Computed values

Co [Fm-3m], open [11-2] step on the (111) surface, no reconstruction, monolayer-high, from the (243) vicinal surface with 7.3 Å wide terraces / RPBE on rescaled PBEsol geometries (remark: such dipoles came out smaller than the few measured ones) / step dipole per period along the edge (positive values lower the work function): 0.407 D